Computed values

1. gas-phase dissociative ionization e⁻ + VCpF → VF⁺ + Cp + 2 e⁻: CCSD(T)//ωB97X-D3(BJ) (remark: not checked against measurements) 0 K thermochemical threshold energy 12.23 eV
2. gas-phase dissociative ionization e⁻ + Fe(chd)(CO)3 → Fe(CO)3⁺ + chd + 2 e⁻, chd: 1,3-cyclohexadiene: PBE0-D3(BJ)//ωB97X-D3(BJ) (remark: not checked against measurements) 0 K thermochemical threshold energy 9.38 eV
3. the gas-phase dissociative ionization e⁻ + WMe6 → WMe5⁺ + CH3 + 2 e⁻: CCSD(T)//ωB97X-D3(BJ) (remark: not checked against measurements) 0 K thermochemical threshold energy 8.19 eV
4. gas-phase ion-pair formation e⁻ + Se(NH2)(NEt2) → Se(NH2)⁻ + NEt2⁺ (rearranged) + e⁻: PBE0-D3(BJ)//ωB97X-D3(BJ) (remark: not checked against measurements) 0 K thermochemical threshold energy 5.74 eV